First-principles data

At the B3LYP-D4/C-PCM with 12 explicit outer waters level, the [Ga(C₂H₈N₂)₃]3+ cation in aqueous media (octahedral, singlet, ligand bound by 6 amine N; ligand, in any protonation state: ethylenediamine) shows an average Ga–N(amine) bond length of 2.103 Å, a hydrogen-bond number NHB (donor: solute, acceptor: outer waters) of 8 and a no. of H-bonds accepted from outer H₂O of 0.00.

At the r²SCAN with HSE06 band edges level, interstitial W in cubic Al₃InAs₄ [P4̄3m] (an ordered alloy, in the growth that favours it most, with chemical potentials relative to the elements of 0 eV for W) (remark: a lower state may be missing; the defect may not keep this charge in a larger cell; an unsure finite-size correction; not checked against measurements) shows a defect formation energy of the +4 charge state for EF at the valence band edge of 3.66 eV.

According to rev-vdW-DF2, the reaction CH3CH2I* → C2H5* + I* on Mo(110) precovered with 1.8 CH2CHCHCH2 per nm² (1.12 nm² cell) (remark: this method missed its lab check on clean surfaces' barriers; the layer has a lower arrangement that the search missed; any barrier to entering the layer is left out; the saddle is mainly another motion than the bond's breaking; further bonds break past the saddle) has a transition-state energy referenced to the vapor-phase reactant of -1.07 eV.

At the r²SCAN on HSE06 geometries level, a B-on-C substitution paired with a Mg-on-Si substitution in 4H-SiC (4H polytype, charge -2, spin 1/2, on the quasi-cubic site of C and the quasi-cubic site of Si, about C3v symmetry, nucleus: C with 4 Si at 1.89 to 1.91 Å, 5.23 Å from the atom with the most spin) shows a net spin within the atom's Voronoi cell of 0.002 electrons.

According to harmonic transition-state theory on RPBE//rev-vdW-DF2, Cl elimination from adsorbed SiCl₃OCH₃ to adsorbed SiCl₂OCH₃ on Si-terminated ZrSi₂(021) (lattice axes c < a < b) (remark: an adsorbed state has a lower form, perhaps behind a barrier; the saddle is mainly another motion than the bond's breaking; the reactant is unbound in this method, so this means little) has a log₁₀ of the forward rate constant kf (s⁻¹) at 200 °C of 3.8, a log₁₀ of the forward rate constant kf (s⁻¹) at 300 °C of 5.1 and a log₁₀ of the forward rate constant kf (s⁻¹) at 400 °C of 6.1.

According to r²SCAN ΔSCF on r²SCAN+rVV10 geometries, a surface W atom (bonded to 10 W, and to Cl of the adsorbate; 0.1 Å above the adsorbate-free surface's top heavy atom; one of 4 alike) beside intact adsorbed TaCl5 on clean W(110) surface (coverage 0.88 per nm²) (remark: its lab check passed, but had no case like this; partly dissociated, with a bond stretched by over 18%; at best metastable, as a reacted form is lower) has a W 4f7/2 core-level binding energy relative to EF (calibrated against one experimental peak) of 31.28 eV, a W 4f7/2 relative binding energy (substrate line set to zero) of -0.12 eV, a W 4f7/2 CLS in the initial-state approximation, relative to the substrate peak of 0.03 eV and a final-state (screening) contribution to the W 4f7/2 binding energy shift from the substrate line of -0.15 eV.

According to DD-r²SCAN, a vacancy on the O sublattice in cubic Sc₂O₃ [Ia3̄] (net spin 1 μB at charge +1 and 0 μB at charge 0) (remark: such values missed their lab check) has an Eem^vert (e⁻ capture, initial q = +1) of 1.03 eV, a Franck-Condon photoionization energy for electron release from charge 0 of 2.81 eV, an Eem for hole capture at q = 0 (vertical, if radiative) of 3.91 eV and a vertical optical ionization energy, hole to the valence band, initial charge state +1 of 5.68 eV.

At the r²SCAN on HSE06 geometries level, substitutional Ga paired with interstitial Cr in Si (charge +1, spin 2, about Cs symmetry, nucleus: Si with 4 Si at 2.33 to 2.36 Å, 4.85 Å from the atom with the most spin, mean of 2 alike) shows a net spin within the atom's Voronoi cell of 0.011 electrons.